DFT-PBE run on (11-20)-oriented In2NP surface [P3m1], slab thickness = 9.7 Å finished: electron affinity = 4.73 eV
PET-OMAD-S (machine-learned potential) run on (100)-oriented ordered W0.6Mo0.4 surface [C2/m], slab thickness = 12.8 Å finished: surface energy = 3.62 J/m2
DFT-PBEsol run on (110)-oriented RuNi surface [P4/mmm], slab thickness = 10.9 Å finished: E_vac − E_F = 5.01 eV
DFT-r2SCAN run on Sn3N4 [P31c], N-site O (O_N) (site 4 of 4), substitution level 1/16 finished: substitution energy = -2.34 eV
SCAN run on (11-20)-oriented ordered Hg0.5Cd0.5S0.5Te0.5 surface [P3m1], slab thickness = 4.4 Å (remark: doubtful: it includes the strain energy of another functional's geometry) finished: surface energy = 0.14 J/m2
DFT-PBEsol run on NbMoCo4 [F-43m], Fe substituting for Co, 25% Fe finished: DOS near E_F (about ±0.4 eV) = 1.420 states/eV per atom, electron spin polarization in an energy window around E_F = -1.14 %, M_tot per cell = 3.367 μ_B, maximum site-projected spin moment = 1.762 μ_B
MS2 run on HfGeO4 [Cmmm], neutral Ge vacancy, 24-atom cell, from the pure elements (remark: doubtful: it includes the strain energy of another functional's geometry) finished: energy of formation = 10.02 eV
DFT-PBE run on Mn2FeCo5 [I4/mmm] finished: DOS near E_F (about ±0.4 eV) = 0.935 states/eV per atom, electron spin polarization in an energy window around E_F = -19.62 %, maximum site-projected spin moment = 2.934 μ_B